DFT results

Task: estimate the DFT-LDA result for Ge3HfSi2N8 in C2.
Answer: density 6.150 g/cm³, mean nearest-neighbour distance 1.768 Å, a-axis lattice constant 9.614 Å, b lattice parameter 6.575 Å, lattice constant c 6.549 Å and lattice parameter β (conventional cell) 132.6 deg